Computed values

According to r2SCAN with HSE06 band edges, Sc5Si3 on Si(111), with segregated Zr (remark: this method failed its lab check) has a Schottky barrier Φ<sub>n</sub> of 0.20 eV and a Schottky barrier Φ<sub>p</sub> of 0.92 eV.

At the r2SCAN+rVV10 with HSE06 band edges level, Im-3m Ta(110) on R-3m KPrTe2(10-14) (remark: this method failed a lab check: a barrier's change between two metals on one substrate; 4f levels left out) shows a Schottky barrier Φ<sub>n</sub> of 0.38 eV and a Schottky barrier Φ<sub>p</sub> of 1.22 eV.

According to r2SCAN with HSE06 band edges, Hf<sub>2</sub>Ga/InAlAs<sub>2</sub>(001) (remark: this method failed its lab check) has a Schottky barrier Φ<sub>n</sub> of 0.51 eV and a Schottky barrier Φ<sub>p</sub> of 0.85 eV.

At the r2SCAN+rVV10 with HSE06 band edges level, Ga(010) deposited on Li<sub>2</sub>SiO<sub>3</sub>(100) shows a Schottky barrier Φ<sub>n</sub> of 4.15 eV.

At the r2SCAN with HSE06 band edges level, Y2C on AlN(0001) (remark: this method failed its lab check) shows a Schottky barrier Φ<sub>n</sub> of 2.97 eV and a Schottky barrier Φ<sub>p</sub> of 2.64 eV.

According to r2SCAN+rVV10 with HSE06 band edges, a NbN(100) (Fm-3m)/MgTe(10-10) (P6<sub>3</sub>mc) Schottky contact (remark: this method failed a lab check: a barrier's change between two metals on one substrate) has a Schottky barrier Φ<sub>n</sub> of 1.14 eV and a Schottky barrier Φ<sub>p</sub> of 1.97 eV.

According to r2SCAN with HSE06 band edges, Pd<sub>2</sub>Si/H-terminated diamond(111) (remark: this method failed its lab check) has a Schottky barrier Φ<sub>n</sub> of 4.72 eV and a Schottky barrier Φ<sub>p</sub> of 0.58 eV.

According to r2SCAN with HSE06 band edges, Ta/GaAs(100) (remark: this method failed a lab check: a barrier's change between two contacts on one III–V crystal; this method failed a lab check: a barrier's change between two nitrides or other such compounds on Si or Ge) has a Schottky barrier Φ<sub>n</sub> of 0.66 eV and a Schottky barrier Φ<sub>p</sub> of 0.56 eV. Experimentally, Ta on GaAs has a Schottky barrier for electrons of 0.85 eV (300 K, n-type).

At the r2SCAN with HSE06 band edges level, NiSi<sub>2</sub>/Si(100), with Pt segregation (remark: this method failed its lab check) shows a Schottky barrier Φ<sub>n</sub> of 0.24 eV and a Schottky barrier Φ<sub>p</sub> of 0.88 eV.

According to r2SCAN with HSE06 band edges, PdGe/GaN(10-10) (remark: this method failed its lab check) has a Schottky barrier Φ<sub>n</sub> of 1.35 eV and a Schottky barrier Φ<sub>p</sub> of 1.80 eV.

According to r2SCAN with HSE06 band edges, Mo<sub>3</sub>Si/H-terminated diamond(110) (remark: this method failed its lab check) has a Schottky barrier Φ<sub>n</sub> of 4.82 eV and a Schottky barrier Φ<sub>p</sub> of 0.47 eV.

At the r2SCAN with HSE06 band edges level, ScNi<sub>2</sub>Ga/AlGaN<sub>2</sub>(000-1) (remark: this method failed its lab check) shows a Schottky barrier Φ<sub>n</sub> of 0.80 eV and a Schottky barrier Φ<sub>p</sub> of 3.39 eV.

According to r2SCAN+rVV10 with HSE06 band edges, the ZrSiSe/InSe monolayer junction (remark: this method failed a lab check: a barrier's change between two contacts, against spectra) has a Schottky barrier Φ<sub>n</sub> of 0.812 eV and a Schottky barrier Φ<sub>p</sub> of 1.60 eV.

At the r2SCAN with HSE06 band edges level, PtSn on Ge(111) (remark: this method failed its lab check) shows a Schottky barrier Φ<sub>n</sub> of 0.76 eV and a Schottky barrier Φ<sub>p</sub> of -0.11 eV.

According to r2SCAN with HSE06 band edges, Sc<sub>5</sub>Si<sub>3</sub>/Si(100), with Al segregation (remark: this method failed its lab check) has a Schottky barrier Φ<sub>n</sub> of 0.19 eV and a Schottky barrier Φ<sub>p</sub> of 0.93 eV.

According to r2SCAN+rVV10 with HSE06 band edges, a SmRh(110) (Pm-3m)/GaTe(20-1) (C2/m) Schottky contact (remark: this method failed a lab check: a barrier's change between two metals on one substrate; 4f levels left out) has a Schottky barrier Φ<sub>n</sub> of 0.89 eV and a Schottky barrier Φ<sub>p</sub> of 0.76 eV.

According to r2SCAN with HSE06 band edges, YAs/CdS(000-1) (remark: this method failed a lab check: a barrier's change between two contacts on one III–V crystal; this method failed a lab check: a barrier's change between two nitrides or other such compounds on Si or Ge) has a Schottky barrier Φ<sub>n</sub> of 1.06 eV and a Schottky barrier Φ<sub>p</sub> of 1.10 eV.

According to r2SCAN with hybrid band edges, the a-Al<sub>2</sub>O<sub>3</sub>/In<sub>2</sub>AsP insulator-semiconductor interface (remark: a learned potential made the glass; this method failed its lab check) has a ΔE<sub>c</sub> (Al<sub>2</sub>O<sub>3</sub> relative to In<sub>2</sub>AsP) of 3.245 eV and a ΔE<sub>v</sub> (hole barrier) of 3.261 eV.

According to r2SCAN+rVV10 with HSE06 band edges, a ZrAl<sub>3</sub>(001) (I4/mmm)/ThOTe(001) (P4/nmm) Schottky contact (remark: this method failed a lab check: a barrier's change between two metals on one substrate) has a Schottky barrier Φ<sub>n</sub> of -0.33 eV and a Schottky barrier Φ<sub>p</sub> of 0.87 eV.

According to r2SCAN+rVV10 with HSE06 band edges, Fm-3m Rh(111) on P-4m2 InGaP2(100) [zincblende (110)] (remark: this method failed a lab check: a barrier's change between two metals on one substrate) has a Schottky barrier Φ<sub>n</sub> of 0.42 eV and a Schottky barrier Φ<sub>p</sub> of 1.36 eV.

According to r2SCAN+rVV10 with HSE06 band edges, Pb(001) deposited on ZrSiO<sub>4</sub>(101) has a Schottky barrier Φ<sub>n</sub> of 2.46 eV.

According to r2SCAN with HSE06 band edges, MoIr<sub>3</sub>/6H-SiC(0001) (remark: this method failed its lab check) has a Schottky barrier Φ<sub>n</sub> of 2.00 eV and a Schottky barrier Φ<sub>p</sub> of 0.91 eV.

According to r2SCAN+rVV10 with HSE06 band edges, a Ta<sub>5</sub>Ge<sub>3</sub>(110) (I4/mcm)/MgPdF<sub>6</sub>(01-12) (R-3) Schottky contact (remark: this method failed a lab check: a barrier's change between two metals on one substrate) has a Schottky barrier Φ<sub>n</sub> of 0.75 eV and a Schottky barrier Φ<sub>p</sub> of 3.49 eV.

According to r2SCAN with HSE06 band edges, Zr<sub>2</sub>Rh/β-Ga<sub>2</sub>O<sub>3</sub>(100) (remark: this method failed its lab check) has a Schottky barrier Φ<sub>n</sub> of 0.13 eV and a Schottky barrier Φ<sub>p</sub> of 4.05 eV.